DFT results

bismuth oxytelluride (Bi2O2Te) (space group R3m), at 4 GPa; optB88-vdW; calculated Eg (direct): 0.575 eV
tetragonal strontium stannate; SevenNet-0 (machine-learned potential); E_f: -2.3 eV per atom
AlB3P4 (space group P-43m), uniaxial strain ε = +0.5% along [111]; DFT-PBEsol (remark: without LO-TO splitting); ω_max(Γ): 697 cm⁻¹
Al5AsSb4 (space group R3m), +1% biaxial strain in the (0001) plane; PET-OMat-S (machine-learned potential); average volume per atom: 29 A^3/atom